Computed values

| Formula | Space group | Case | Theory | Remark | Result |
|---|---|---|---|---|---|
| AuAl2 | Fm-3m, no. 225 | freestanding [110]-oriented nanowire, 1.16 nm in diameter,, 25 atoms per unit cell, composition Al16Au9, T = 300 K, transport along the wire axis, projected onto atomic spheres | r2SCAN | - | ballistic conductance projected onto the under-coordinated atoms, normalised to the total 82.0 % |
| β-ZrF4(100) with one extra ZrF4 unit | - | reaction Zr* + 4 F* + NMe3(g) → ZrF4(NMe3)(g) at the added Zr atom (originally bonded to 6 F), 1.54 nm² slab cell | r2SCAN+rVV10 | not checked against measurements | overall ΔE per removed atom 0.80 eV |
| ZrO2 | P42/nmc | Mn on Zr's site | HSE06 | less sure for a partly filled d or f shell; a charge may not be stable; the host's gap may be too narrow; this method missed its lab check | triple donor level (3+/2+) above E_v 0.12 eV |
| transition state of the gas-phase silylation Pt(CH3)2(cod) + SiHCl3 → Pt(SiCl3)(CH3)(cod) + CH4 | - | singlet path, step 2 of 2; cod: 1,5-cyclooctadiene | ωB97X-D3(BJ) | - | imag. freq. (abs. value) 890 1/cm; length of the extra platinum-hydrogen bond connecting the two reaction partners 1.60 Å; Mayer bond order (MBO) of the additional Pt–H bond linking the reactants 0.59; Hirshfeld partial charge summed over the first reactant's atoms 0.26 e |
| monoclinic HfO2 | P21/c | F on O's site next to Zr on Hf's site, charge 0, spin 1/2, on the O site with 3 Hf at a mean 2.08 Å, about C1 symmetry, nucleus: O with 3 Hf at 2.12 to 2.25 Å and 1 Zr at 2.24 Å, 2.24 Å from the atom with the most spin | HSE06 | - | isotropic ¹⁷O HFCC 0.94 MHz; ¹⁷O dipolar hyperfine coupling T (A∥ = a_iso + 2T) -6.10 MHz; ¹⁷O NQCC -0.51 MHz; EFG asymmetry parameter η 0.87; spin density integrated over the atom's Voronoi cell 0.070 electrons; PAW-sphere p spin population of the atom 0.015 electrons |
| Cl transport along the symmetric Σ13 (431)[-111] tilt grain boundary in bcc Mo | - | - | PBEsol | the same calculation in r2SCAN missed its lab check | ΔE_seg (reference: most stable solute site in bulk Mo, negative = segregation favored) -1.50 eV |
| ordered Mg0.75Cd0.25Te | P-43m, no. 215 | Au at an interstitial site, ordered alloy | r2SCAN+rVV10 | - | closest gold–magnesium distance, charge state -1 2.62 Å |
| bare Ta(110) | - | ordered monolayer of the phosphonic acid C11H25O3P (R-PO(OH)2 → RPO3H* + ½ H2, R = undecyl), 3.72 molecules per nm², 2 per cell | r2SCAN+rVV10 on rev-vdW-DF2 geometries | this kind of calculation missed its lab check; such changes were mostly too negative | work-function modification Δϕ due to the coating -2.54 eV |
| the aqueous cleavage of the Si-N bond of Si(NHSiH3)F2-NHSiH3 (a cluster model of silicon nitride) by OH⁻ with N(CH3)4⁺ | - | 3 further explicit waters, etchant at 1 mol/L, its parts already together, associative path | r2SCAN-D4/SMD//B3LYP-D4 | this method missed its lab check; in ωB97M-V/SMD it lies below a neighboring minimum, so is no barrier from that side; the vibrations don't confirm a saddle | free energy of TS1 (Si–O formation with H transfer) relative to the isolated reactants at 25 °C 21.4 kJ/mol |
| amorphous In-Zn mixed oxide with a molar In-to-Zn ratio of 1:5 | - | O atom (bonded to 4 Zn; 3.94 Å from the defect) at an O vacancy (charge +2; the missing O was bonded to 4 Zn; nearest metals Zn at 1.7 Å, Zn at 2.4 Å, Zn at 2.7 Å, Zn at 2.9 Å and In at 3.1 Å) | LAK on r2SCAN geometries | such values missed their lab check; a learned potential made the glass; includes a lasting rearrangement of the glass | ¹⁷O C_Q -3.51 MHz |
| entrance-channel complex of the gas-phase SnCl2 + SiH2Cl2 → SnHCl + SiHCl3 exchange reaction | - | spin singlet | PBE0-D3(BJ)//ωB97X-D3(BJ) | not checked against measurements | relative enthalpy ΔH at 298 K (isolated reactants taken as zero) -28.9 kJ/mol |
| pristine bixbyite-type In2O3(111) | - | C atom (bonded to 3 H and N; 1.5 Å above the adsorbate-free surface's top heavy atom; one of 2 alike) of intact adsorbed Hf(NEtMe)4, coverage 0.56 × 10¹⁴ cm⁻² | r2SCAN+rVV10 | - | distance from C to its nearest bonded H neighbour 1.09 Å; C-H bond length (max) 1.10 Å; d_C-N 1.46 Å |
| aqueous conversion of [Hf(C4H3O6)(H2O)5]⁺ (dodecahedral, singlet, ligand bound by 1 alcohol O and 2 carboxyl O, protonated at alcohol O) to [Hf(C4H4O6)(OH)(H2O)4]⁺ (pentagonal bipyramidal, singlet, ligand bound by 1 alcohol O and 1 carboxyl O, protonated at alcohol O and carboxyl O) | - | balanced by liquid water; ligand, in any protonation state: L-tartrate | r2SCAN-D4/SMD//B3LYP-D4 with no outer waters | not checked against measurements | standard Gibbs energy change (ΔG°, 25 °C) 4.5 kJ/mol |
| zinc-blende GaAs | F-43m, no. 216 | Co at an interstitial site, charge +1, spin 1, about Td symmetry, nucleus: Ga with 4 As at 2.45 to 2.46 Å, 8.39 Å from the atom with the most spin, mean of 24 alike | DD-PBE0 on HSE06 geometries | - | spin density integrated over the atom's Voronoi cell 0.001 electrons |
| amorphous In-Ga oxide (In:Ga = 1:1) | - | O atom (bonded to 4 In; to 3 In without the defect; 3.73 Å from the defect) at interstitial H (charge -1; as a hydroxyl; nearest metals Ga at 2.4 Å, In at 2.5 Å, In at 2.6 Å, Ga at 2.6 Å and Ga at 2.8 Å) | LAK on r2SCAN geometries | such values missed their lab check; a learned potential made the glass; it may ionize in a larger cell; metals trap two of the electrons, and in HSE06 such forms are almost never as stable as charge +1; includes a lasting rearrangement of the glass | ¹⁷O C_Q -3.14 MHz |
| amorphous In-Ga mixed oxide with a molar In-to-Ga ratio of 1:5 | - | Ga atom (bonded to 5 O; 3.37 Å from the defect) at an O vacancy (charge 0; the missing O was bonded to 3 Ga; nearest metals Ga at 1.5 Å, Ga at 1.5 Å, Ga at 3.4 Å, Ga at 3.7 Å and Ga at 3.7 Å) | HSE06 on r2SCAN geometries | such values missed their lab check; a learned potential made the glass; includes a lasting rearrangement of the glass | ⁷¹Ga quadrupolar coupling constant C_Q 16.8 MHz |
| antipolar orthorhombic (Pbca) Hf0.5Zr0.5O2 | - | clamped to the polar phase's (101) plane at +3% biaxial strain, in its own lowest orientation, one quasi-random Hf16Zr16O64 cell | r2SCAN+rVV10 | - | mean q_B(Hf) 2.73 e; mean q_B(Zr) 2.69 e; mean q_B(O) -1.36 e |
| a-Al2O3 functionalized with OH at 7.2 groups/nm² | - | N atom (bonded to 2 C and Zr; accepting an H bond from O) of intact adsorbed ZrCp(NMe2)3, coverage 0.45 × 10¹⁴ cm⁻² | HSE06 ΔSCF on r2SCAN+rVV10 geometries | not checked against measurements; one small patch, and a learned potential made the glass; the surface is metastable, as it has a lower form; at best metastable, as a reacted form is lower; a bond of the surface opens | ΔE_B(N 1s) referenced to the mean of 3 N atoms bonded to 2 C and Zr in gas-phase CpZr(NMe2)3 0.27 eV |
| VN | P-6m2, no. 187 | vacancy-mediated migration of Hf, substituting for V, as a complex with a vacant V site | PBEsol on r2SCAN geometries | not checked against measurements; a structure wasn't relaxed in its final electronic state; activation energies built on it missed their lab check | barrier to migration parallel to the (001) plane 2.95 eV; upper bound on the 3D migration barrier 3.09 eV; highest saddle-point energy for solute jumps, relative to the most stable solute–vacancy pair 2.20 eV |
| H-transfer step from adsorbed CH3CH2OH to the Pt(111) surface, CH3CH2OH* → CH2CH2OH* + H* | - | - | harmonic transition-state theory on RPBE//rev-vdW-DF2 | - | log10 of the reverse rate constant in s⁻¹ at 300 °C, per site at unit coverages 5.8; log10 of the probability of reaction per surface impingement from the gas at 300 °C -13.9 |
| Ir interstitial in a-Al2SiO5 | - | total charge -1, E_F halfway between the band edges, sample mean over cells with the metal at each cell's lowest-energy site | r2SCAN+rVV10 on r2SCAN geometries | not checked against measurements; a learned potential made the glass | E_sol (ref. bulk Ir) 4.53 eV; incorporation energy relative to an isolated Ir atom -3.04 eV |
| low-density a-InGaZnO4 (ρ = 5.53 g/cm³) | - | In atom (neighbours O at 2.05, 2.10, 2.15 and 2.20 Å; H at 2.01 Å; nearest metal Zn at 2.97 Å; 2.01 Å from the defect) at an O vacancy holding one H (charge 0; as H on metal; the missing O was bonded to 1 In and 2 Zn; nearest metals Zn at 1.5 Å, Zn at 2.2 Å, In at 2.3 Å, Ga at 3.0 Å and Zn at 3.4 Å) | HSE06 on r2SCAN geometries | not checked against measurements; a learned potential made the glass; it may ionize in a larger cell; this method's Ga and In couplings were 30 to 70% too small in two measured radicals; the isotropic part lacks core polarization; this form is never the stable one in HSE06 | Fermi contact term for ¹¹⁵In 620 MHz; smallest-magnitude principal value of the ¹¹⁵In hyperfine tensor 589 MHz; ¹¹⁵In A-tensor principal value (middle by absolute value) 592 MHz; largest-magnitude eigenvalue of the In-115 hyperfine matrix 679 MHz |
| α-quartz SiO2 | P3221 | Hf on Si's site next to S on O's site, charge 0 | r2SCAN | - | Bader effective charge of an individual O atom at a distance of 4.2 Å from the defect center -1.62 e; Bader effective charge of an individual Si atom at a distance of 5.0 Å from the defect center 3.23 e |
| a single Mg adatom at a B step (with a triangular microfacet) of Hf(0001) | - | - | transition-state theory on r2SCAN+rVV10 with PBEsol's prefactor | this method missed its lab check on barriers; the slab's magnetism may be an artefact | per-path rate constant for interlayer hopping down the step at 25 °C 0.070 s⁻¹; per-path rate constant for interlayer hopping down the step at 100 °C 39 s⁻¹; per-path rate constant for interlayer hopping down the step at 250 °C 53000 s⁻¹; per-path rate constant for interlayer hopping down the step at 400 °C 2.9e+06 s⁻¹ |